- wurtzite ZnO [#186], hydrogen–copper complex (H_{i}–Cu_{Zn}), minimum-energy configuration at every charge state: HSE (remark: it may have changed its form; not checked against measurements) (+1/0) charge transition level above the VBM at -2% biaxial strain in the (001) plane 1.543 eV
- beta-Ga2O3 [#12], tellurium incorporated on the oxygen sublattice, minimum-energy configuration at every charge state: HSE (remark: it may have changed its form; not checked against measurements) (+2/0) charge transition level above the VBM at -2% biaxial strain in the (001) plane 2.321 eV
- 4H-SiC [#186], oxygen–chlorine complex (O_{i}–Cl_{C}), minimum-energy configuration at every charge state: HSE (remark: its two charges lie on unlike sites or axes; it may have changed its form; not checked against measurements) (+3/+1) charge transition level above the VBM at -2% biaxial strain in the (001) plane 0.268 eV, (+3/+1) charge transition level above the VBM at +2% biaxial strain in the (001) plane 0.646 eV
- InGaZnO4 [#10], vacancy–nitrogen complex (Va_{In}–N_{O}), cation-ordered structure, lowest-energy configuration for each charge state: HSE (remark: depends on the cell's size; the supercell may bias an open shell's anisotropy; it may have changed its form; a charge isn't stable at this strain; not checked against measurements) (+2/+1) charge transition level above the VBM at -2% biaxial strain in the (001) plane 2.483 eV
- alpha-Al2O3, hydrogen–vacancy complex (H_{i}–Va_{O}), minimum-energy configuration at every charge state: HSE (remark: it may have changed its form; not checked against measurements) (-1/-3) charge transition level above the VBM at -2% biaxial strain in the (001) plane 7.916 eV